DFT results

formula & symmetry & method & remark & mixing enthalpy with respect to R3m GeSb$_{2}$Te$_{4}$ and R3m GeBi$_{2}$Te$_{4}$ [meV per atom] \\
\hline
Ge$_{2}$Bi$_{3}$SbTe$_{8}$ & #8 & LDA & doubtful: it includes the strain energy of another functional's geometry & 0.373 \\